First-principles data

Q: What does MACE-MPA-0 (machine-learned potential) give for Ge$_2$LaO$_6$Ta [C2/m]?
A: The mean atomic volume is 15 Å^3/atom.

Task: estimate the HSE06@PBE result for Ag$_2$NaSbTe$_4$ [I-42m].
Answer: calculated bandgap energy 0.8 eV

Q: What does DFT-PBEsol give for the zirconium molybdenum nitride Zr$_3$MoN$_4$ [Cmmm]?
A: The lowest zone-center optical phonon frequency (negative if imaginary) is -41.57 cm-1.

Task: estimate the DFT-r2SCAN result for ClI$_2$K$_3$ [P-3m1] (+2.4% biaxial strain in (11-20), no Poisson relaxation).
Answer: mean distance to the closest neighbouring atom 3.412 Å, minimum distance from K to its nearest neighbors 3.278 Å and longest K bond length in the first coordination shell 3.576 Å

Q: What does AM05 give for the nickel copper antimonide Ni$_2$CuSb [Fm-3m]?
A: The density of states within about 0.2 eV of the Fermi energy is 0.489 states/eV per atom and the ⟨v$_F$⟩ is 6.408 10⁵ m/s.

Q: What does PET-MAD-S 1.6 (machine-learned potential) give for the scandium indium nitride Sc$_6$InN$_7$ [Immm] (+2.25% [100]/[001] shear strain)?
A: The E$_{strain}$ is 2.276 meV per atom and the τ is 2.889 GPa.

Task: estimate the DFT (LDA) result for the tin tungsten selenide SnWSe$_4$ [P2/m].
Answer: density of states within about 0.2 eV of the Fermi energy 0.395 states/eV per atom

Task: estimate the LDA (VWN) result for LaBiTi2O6 [P4/mmm].
Answer: density of states within about 0.2 eV of the Fermi energy 0.602 states/eV per atom